With r²SCAN+rVV10 with HSE06 band edges, we obtain for Ba₂MgWO₆(100) (Fm-3m)/AlGaAs₂(001) (P-4m2) [zincblende (100)], lattice match 3 a valence offset (film less substrate) of -2.91 eV and a conduction offset (film less substrate) of -0.375 eV. Calculations on OsSb₂(110) (Pnnm)/GaS(0001) (P6₃/mmc) with r²SCAN+rVV10 with HSE06 band edges yield a valence offset (film less substrate) of 0.773 eV and a conduction offset (film less substrate) of -0.620 eV.